First-principles data

With r2SCAN + spin-orbit coupling, we obtain for SbAs3Se6 in P21/m, monoclinic a spin-orbit-induced spin splitting in the valence band of 0.00 meV, a valence-band spin-splitting constant of 0.00 eV Å, a magnitude of the conduction-band spin splitting of 0.00 meV and a conduction-band spin-splitting coefficient α of 0.00 eV Å.